## amorphous SiO2 with 4.1 OH per nm², band of the O-H stretch of hydrogen-bonded OH bonded to Si (one mode per cell) at the reacting site before the step O-H* + (O)2HfCl2* → (O)3HfCl* + HCl (earlier: HfCl4 binds at O-H and loses Cl as HCl, then the grafted group loses Cl as HCl to another O-H), 1.5 nm² cell
DFT-PBEsol results
remark: not checked against measurements; one small patch, and a learned potential made the glass
infrared intensity (per cell, field normal to the surface): 160 km/mol

## NH2/NH-terminated β-Si3N4(0001) (6.0 NH2 nm⁻², 6.0 NH nm⁻²), band of the scissor of NH2 bonded to Si (6 modes per cell) at the reacting site after the step N-MoF5* + NH3 → N-MoF4(NH2)* + HF (earlier: MoF6 binds at N-H and loses F as HF; one surface proton had also moved), computational cell 1.5 nm² in area
rev-vdW-DF2 results
remark: not checked against measurements; the product may have lower forms
infrared intensity (per cell, field normal to the surface): 110 km/mol

## fully passivated Ge(100)-2×1 with one OH on each dimer atom along one side of the row and one H on each along the other, band of the bend of OH bonded to Ge (the higher in wavenumber of 2 such; 2 modes per cell) at the reacting site after the step O-H* + SiMe3(NMe2) → O-SiMe3* + HNMe2, computational cell 1.3 nm² in area
rev-vdW-DF2 results
remark: not checked against measurements; the product may have lower forms
infrared intensity (per cell, field normal to the surface): 59 km/mol

## Si(001)-2×1 with all other surface sites capped by H, band of the symmetric N-H stretch of NH2 bonded to Ge (one mode per cell) at the reacting site after the step NH3(g) → NH2* + H* (at the two atoms of one dimer (bare Ge and bare Ge)), computational cell 2.4 nm² in area
DFT-PBEsol results
remark: not checked against measurements; the product may have lower forms
infrared intensity (per cell, field normal to the surface): 2.9 km/mol

## clean Si0.75Ge0.25(001)-2×1, band of the scissor of SiH2 bonded to Si (mixed with the scissor of SiH2 bonded to two Si; one mode per cell) at the reacting site after the step Si2H6(g) → Si2H5* + H* (at the two atoms of one dimer (bare Si and bare Si)), computational cell 2.4 nm² in area
DFT-PBEsol results
remark: not checked against measurements; the product may have lower forms
infrared intensity (per cell, field normal to the surface): 1.8 km/mol

## hydroxylated monoclinic HfO2(001), with 7.6 bridging OH per nm², band of the O-H stretch of hydrogen-bonded OH bonded to two Hf (2 modes per cell) at the reacting site before the step O-H* + SiMe3(NMe2) → O-SiMe3* + HNMe2, 1.1 nm² cell
r2SCAN+rVV10 results
remark: not checked against measurements
infrared intensity (per cell, field normal to the surface): 8.2 km/mol

## In2O3(111) (bixbyite, hydroxylated, 3.4 bridging OH/nm²), band of the bend of OH bonded to two In (3 modes per cell), computational cell 1.8 nm² in area
r2SCAN+rVV10 results
remark: not checked against measurements
infrared intensity (per cell, field normal to the surface): 0.7 km/mol

## AlN(10-10) fully covered with Al–NH2 and N–H groups (one adsorbate per top-layer Al or N), band of the umbrella of CH3 bonded to C (mixed with the wag of CH2 bonded to C and N; 4 modes per cell) at the reacting site after the step N-H* + Hf(NEtMe)4 → N-Hf(NEtMe)3* + HNEtMe, computational cell 0.9 nm² in area
r2SCAN+rVV10 results
remark: not checked against measurements; noisy force constants; the product may have lower forms
infrared intensity (per cell, field normal to the surface): 1.3 km/mol

## hydroxylated α-Al2O3(0001) surface with 15.3 bridging OH groups per nm², band of the rock of CH3 bonded to Si (the 2nd highest in wavenumber of 3 such; 2 modes per cell) at the reacting site after the step O-H* + SiMe3(NMe2) → O-SiMe3* + HNMe2, computational cell 1.4 nm² in area
r2SCAN+rVV10 results
remark: not checked against measurements; the product may have lower forms
infrared intensity (per cell, field normal to the surface): 2.7 km/mol

## GaAs(110) fully covered with Ga–OH and As–H groups (one adsorbate per top-layer Ga or As), band of the bend of OH bonded to Ga (6 modes per cell), computational cell 1.4 nm² in area
DFT-PBEsol results
remark: not checked against measurements
infrared intensity (per cell, field normal to the surface): 120 km/mol